Be3 S3 Se1 Zn1 (R3m) was studied in GGA-PBEsol (remark: doubtful), where its average κ$_L$ at 300 K equals 24.34 W m-1 K-1, its c-axis lattice thermal conductivity at 300 K equals 8.978 W m-1 K-1 and its direction-averaged lattice contribution to the thermal conductivity at 300 K with every element isotopically pure equals 25.82 W m-1 K-1.
Al2 In2 N7 Sc3 (R$\bar{3}$m) (+2% biaxial strain in the (0001) plane) was studied in HSE06 hybrid DFT, where its a equals 3.181 Å, its unit-cell parameter c equals 53.17 Å, its D$_{calc}$ equals 5.521 g cm⁻³, its avg. NN distance r$_{NN}$ equals 2.211 Å, its minimum first-shell coordination distance d$_{min}$ of In equals 2.287 Å and its first-shell In bond distance (max.) equals 2.311 Å.
Within r2SCAN meta-GGA, RbKIn2PbSn (Imm2) is found to have a volume per atom of 35.5 Å³ per atom.
Within DFT-LDA, Pb1 S4 Sr2 (P2$_1$/m) is found to have an E$_f$ of -1.37 eV/atom.